Crystal & Symmetry & Theory & Magnetic moment [μB/atom] \\
\hline
TiTcSi & P$\bar{6}$2m & DFT-LDA & 0.00 \\
Cl2 I4 Na2 Th1 & P4$_{2}$/mnm, no. 136 & r2SCAN+rVV10 & 0.00 \\
Bi$_{2}$Be$_{3}$S$_{6}$ & I$\bar{4}$3m & r2SCAN+rVV10 & 0.00 \\
ScTiCu$_{2}$As$_{3}$ & R3m & r2SCAN meta-GGA & 0.00 \\